First-principles data

formula & case & method & Wiberg bond order, Cr to the alcoholic O of the ligand & Wiberg bond order between chromium and the coordinated carboxyl oxygen & smallest Wiberg bond order among the Cr–OH2 bonds & largest Cr–O(water) Wiberg bond index \\
\hline
aqueous [Cr(C$_{6}$H$_{6}$O$_{7}$)(H$_{2}$O)$_{4}$]⁺ ion & octahedral, quartet, ligand bound by 1 alcohol O and 1 carboxyl O, protonated at carboxyl O ×2; ligand, in any protonation state: citrate & ωB97M-V/SMD//B3LYP-D4 with no outer waters & 0.64 & 0.47 & 0.25 & 0.33 \\